We ran HSE on the ordered Mg0.8Zn0.2Se(100) surface (I-4m2) (6.2 Å thick film) and found that its surface energy is 0.49 J/m2.
When the ordered PbS0.6Se0.4(100) surface (C2/m) (12.2 Å thick film) is calculated with GGA-PBEsol, the surface energy is 0.47 J/m2.
When the (11-20) surface of Hf2InC (R3m) (4.9 Å film) is calculated with SevenNet-0 (machine-learned potential), the surface energy is 1.81 J/m2.
We ran MACE-MPA-0 (machine-learned potential) on the Hf2 O6 Ti1(001) surface (P42/mnm) (9.4 Å thick film) and found that its surface energy is 1.83 J/m2.